First-principles data

bare α-Al2O3(0001), Cl atom (bonded to Hf, and to Al of the surface; Cl-Hf 2.59 Å, Cl-surface Al 2.27 Å; one of 2 alike) of intact adsorbed HfCl4, coverage 0.73 per nm²
functional: HSE06 ΔSCF on r2SCAN+rVV10 geometries
remark: not checked against measurements; at best metastable, as a reacted form is lower
Cl 2p3/2 core-level shift (CLS) from the line of Cl bound to Hf in gas-phase HfCl4: -1.52 eV

clean Ir(111), Cl atom (in ClP; bonded to P) of reacted PCl3 (split into ClP (on Ir) and 2 × Cl (on Ir)), adsorbate coverage of 0.98 per nm²
functional: RPBE ΔSCF on r2SCAN+rVV10 geometries
remark: not checked against measurements; other products may be lower
Cl 2p3/2 binding energy plus the adsorbate-free surface's work function minus the 2p3/2 binding energy of Cl bonded to P in gaseous PCl3: -2.07 eV

bare NiSi(010), in the setting Pnma, whose b is the shortest axis, Cl atom (bonded to Mo, and to 2 Ni of the surface) of intact adsorbed MoCl5, coverage 0.89 per nm²
functional: PBEsol ΔSCF on r2SCAN+rVV10 geometries
remark: not checked against measurements; the thin slab distorts; the surface is metastable, as it has a lower form; partly dissociated, with a bond stretched by over 18%; at best metastable, as a reacted form is lower
Cl 2p3/2 binding energy plus the adsorbate-free surface's work function minus the 2p3/2 binding energy of Cl bonded to H in gaseous HCl: -4.35 eV

clean Co(0001), Cl atom (bonded to 3 Co of the surface) of the adsorbed product of the step HfCl4 → HfCl3* + Cl*, adsorbate coverage of 1.19 per nm²
functional: r2SCAN ΔSCF on r2SCAN+rVV10 geometries
remark: not checked against measurements; the product may have lower forms
Cl 2p3/2 binding energy plus the adsorbate-free surface's work function minus the 2p3/2 binding energy of Cl bonded to Hf in gaseous HfCl4: -2.47 eV
initial-state term of ΔE_B(Cl 2p3/2) relative to Cl attached to Hf in HfCl4 gas, after adding the work function Φ of the adsorbate-free surface: 0.46 eV
final-state term of ΔBE(Cl 2p3/2) vs. Cl bonded to Hf in gas-phase HfCl4, after adding the work function Φ of the adsorbate-free surface: -2.93 eV

clean Mo(110), Cl atom (in Cl3Si; bonded to Si, and to 2 Mo of the surface) of the adsorbed product of the step SiCl4 → SiCl3* + Cl*, adsorbate coverage of 0.89 per nm²
functional: PBEsol ΔSCF on r2SCAN+rVV10 geometries
remark: not checked against measurements; the product may have lower forms
Cl 2p3/2 binding energy plus the adsorbate-free surface's work function minus the 2p3/2 binding energy of Cl bonded to Si in gaseous SiCl4: -2.49 eV

Ru(0001) slab with an ordered (2×2) overlayer of O adatoms in threefold hcp positions (¼ monolayer), Cl atom (bonded to Si, and to Ru of the surface) of intact adsorbed SiMe2Cl2, adsorbate coverage of 0.99 per nm²
functional: r2SCAN ΔSCF on r2SCAN+rVV10 geometries
remark: not checked against measurements; at best metastable, as a reacted form is lower
core-level Cl 2p3/2 binding-energy shift (relative to Cl bonded to Si in gaseous SiMe2Cl2, after adding the adsorbate-free surface's work function): -0.91 eV
initial-state part of the Cl 2p3/2 shift (relative to Cl bonded to Si in gaseous SiMe2Cl2, after adding the adsorbate-free surface's work function): 1.51 eV
final-state (screening) part of the Cl 2p3/2 shift (relative to Cl bonded to Si in gaseous SiMe2Cl2, after adding the adsorbate-free surface's work function): -2.42 eV

bare (-111) surface of monoclinic ZrO2, Cl atom (bonded to 2 Zr of the surface) of the adsorbed product of the step MoO2Cl2 → MoO2Cl* + Cl*, adsorbate coverage of 0.75 per nm²
functional: r2SCAN ΔSCF on r2SCAN+rVV10 geometries
remark: not checked against measurements; the product may have lower forms
Cl 2p3/2 core-level shift (CLS) from the line of Cl bound to Mo in gas-phase MoO2Cl2: -3.32 eV
initial-state component of the Cl 2p3/2 binding energy shift with respect to Cl bound to Mo in gaseous MoO2Cl2: -1.96 eV
final-state relaxation contribution to the Cl 2p3/2 chemical shift from chlorine bonded to molybdenum in the free MoO2Cl2 molecule: -1.36 eV

clean amorphous InGaZnO4, Cl atom (bonded to 2 Zn of the surface) of reacted SiMe3Cl (split into C3H9Si (on O) and Cl (on Zn)), adsorbate coverage of 0.86 per nm²
functional: PBEsol ΔSCF on r2SCAN+rVV10 geometries
remark: not checked against measurements; one small patch, and a learned potential made the glass; other products may be lower
Cl 2p3/2 core-electron binding energy (CEBE) shift referenced to Cl attached to Si in an isolated Si(CH3)3Cl molecule: -0.68 eV

bare CoSi2(111), ending in a Si-Co-Si trilayer, Cl atom (bonded to Si of the surface) of reacted ClF3 (split into Cl (on Si) and 3 × F (on Si)), coverage 0.91 per nm²
functional: PBEsol ΔSCF on r2SCAN+rVV10 geometries
remark: not checked against measurements; other products may be lower
shift in Cl 2p3/2 core ionisation energy (binding energy plus adsorbate-free surface work function) relative to chlorine attached to 3 F in ClF3 gas: -8.72 eV

clean Al(111), Cl atom (in Cl2MoO2; bonded to Mo) of reacted MoO2Cl2 (split into ClMo (on Al), 2 × O (on Al) and Cl (on Al)), adsorbate coverage of 0.91 per nm²
functional: RPBE ΔSCF on r2SCAN+rVV10 geometries
remark: not checked against measurements; other products may be lower
Cl 2p3/2 binding energy plus the adsorbate-free surface's work function minus the 2p3/2 binding energy of Cl bonded to Mo in gaseous MoO2Cl2: -4.20 eV

(101) surface of α-cristobalite SiO2 with a single-silanol density of 4.9 nm⁻², Cl atom (in Cl5Si2; bonded to Si; one of 5 alike) of the adsorbed product of the step O-H* + Si2Cl6 → O-Si(SiCl3)Cl2* + HCl (SiCl3 = trichlorosilyl), adsorbate coverage of 0.61 per nm²
functional: HSE06 ΔSCF on r2SCAN+rVV10 geometries
remark: not checked against measurements; the product may have lower forms
Cl 2p3/2 core-level shift (CLS) from the line of Cl bound to Si in gas-phase Si2Cl6: -0.42 eV

bare (-111) surface of monoclinic HfO2, Cl atom (in Cl2Hf; bonded to Hf, and to Hf of the surface) of the adsorbed product of the step HfCl3* → HfCl2* + Cl* (earlier: HfCl4 dissociates at its bond to Cl), adsorbate coverage of 0.76 per nm²
functional: PBEsol ΔSCF on r2SCAN+rVV10 geometries
remark: not checked against measurements; the product may have lower forms
Cl 2p3/2 core-level shift (CLS) from the line of Cl bound to Hf in gas-phase HfCl4: -2.33 eV

bare cubic TaN(100), distorted, Cl atom (bonded to Ta of the surface; Cl-surface Ta 2.41 Å) of reacted Cl2 (split into 2 × Cl (on Ta)), coverage 0.65 per nm²
functional: RPBE ΔSCF on r2SCAN+rVV10 geometries
remark: not checked against measurements; the thin slab distorts; the surface is metastable, as it has a lower form; the slab is probably too thin, so it may be 0.4 eV off; other products may be lower
Cl 2p3/2 core-level shift vs. Cl-bonded Cl in gaseous Cl2 (adsorbate-free surface work function added to the binding energy): -6.15 eV

clean Rh(111), Cl atom (in Cl3Si; bonded to Si, and to Rh of the surface; one of 2 alike) of reacted SiCl4 (split into Cl3Si (on Rh) and Cl (on Rh)), adsorbate coverage of 1.01 per nm²
functional: RPBE ΔSCF on r2SCAN+rVV10 geometries
remark: not checked against measurements; other products may be lower
Cl 2p3/2 binding energy plus the adsorbate-free surface's work function minus the 2p3/2 binding energy of Cl bonded to Si in gaseous SiCl4: -2.56 eV

bare NiAl(110), Cl atom (bonded to Al, and to Al of the surface; one of 2 alike) of intact adsorbed AlMeCl2, coverage 1.08 per nm²
functional: r2SCAN ΔSCF on r2SCAN+rVV10 geometries
remark: not checked against measurements
core-level Cl 2p3/2 binding-energy shift (relative to Cl bonded to Al in gaseous AlMeCl2, after adding the adsorbate-free surface's work function): -2.19 eV
initial-state part of the Cl 2p3/2 shift (relative to Cl bonded to Al in gaseous AlMeCl2, after adding the adsorbate-free surface's work function): 0.53 eV
final-state (screening) part of the Cl 2p3/2 shift (relative to Cl bonded to Al in gaseous AlMeCl2, after adding the adsorbate-free surface's work function): -2.72 eV

clean anatase TiO2(101), Cl atom (in Cl2Hf; bonded to Hf) of the adsorbed product of the step HfCl3* → HfCl2* + Cl* (earlier: HfCl4 dissociates at its bond to Cl), adsorbate coverage of 0.86 per nm²
functional: PBEsol ΔSCF on r2SCAN+rVV10 geometries
remark: not checked against measurements; the product may have lower forms
Cl 2p3/2 core-level shift (CLS) from the line of Cl bound to Hf in gas-phase HfCl4: -2.18 eV

bare Cu(111), Cl atom (bonded to B) of intact adsorbed BCl2, coverage 1.14 per nm²
functional: r2SCAN ΔSCF on r2SCAN+rVV10 geometries
remark: not checked against measurements
Cl 2p3/2 binding energy plus the adsorbate-free surface's work function minus the 2p3/2 binding energy of Cl bonded to H in gaseous HCl: -3.48 eV
initial-state term of ΔE_B(Cl 2p3/2) relative to Cl attached to H in HCl gas, after adding the work function Φ of the adsorbate-free surface: 0.42 eV
final-state term of ΔBE(Cl 2p3/2) vs. Cl bonded to H in gas-phase HCl, after adding the work function Φ of the adsorbate-free surface: -3.90 eV

H/Si(100)-(2×1) (1 ML, one H per dimer atom), Cl atom (in Cl3Ge; bonded to Ge; one of 3 alike) of reacted GeCl4 (split into Cl3Ge (on Si) and Cl (on Si)), adsorbate coverage of 0.85 per nm²
functional: r2SCAN ΔSCF on r2SCAN+rVV10 geometries
remark: not checked against measurements; other products may be lower
Cl 2p3/2 core-level shift (CLS) from the line of Cl bound to Ge in gas-phase GeCl4: -2.87 eV
initial-state component of the Cl 2p3/2 binding energy shift with respect to Cl bound to Ge in gaseous GeCl4: -1.17 eV
final-state relaxation contribution to the Cl 2p3/2 chemical shift from chlorine bonded to germanium in the free GeCl4 molecule: -1.70 eV

clean W(110), Cl atom (bonded to 3 W of the surface; one of 2 alike) of reacted SiH2Cl2 (split into SiH2 (on W) and 2 × Cl (on W)), adsorbate coverage of 0.88 per nm²
functional: r2SCAN ΔSCF on r2SCAN+rVV10 geometries
remark: not checked against measurements; other products may be lower
Cl 2p3/2 binding energy plus the adsorbate-free surface's work function minus the 2p3/2 binding energy of Cl bonded to Si in gaseous SiH2Cl2: -1.88 eV
initial-state term of ΔE_B(Cl 2p3/2) relative to Cl attached to Si in SiH2Cl2 gas, after adding the work function Φ of the adsorbate-free surface: 1.59 eV
final-state term of ΔBE(Cl 2p3/2) vs. Cl bonded to Si in gas-phase SiH2Cl2, after adding the work function Φ of the adsorbate-free surface: -3.47 eV

clean (001)-oriented C54 TiSi2 surface, Cl atom (in C2H6AlCl; bonded to Al, and to Ti of the surface) of reacted AlMe2Cl (inserted into a surface bond), adsorbate coverage of 0.64 per nm²
functional: RPBE ΔSCF on r2SCAN+rVV10 geometries
remark: not checked against measurements; the thin slab distorts; the surface is metastable, as it has a lower form; other products may be lower
core-level Cl 2p3/2 binding-energy shift (relative to Cl bonded to Al in gaseous AlMe2Cl, after adding the adsorbate-free surface's work function): -2.49 eV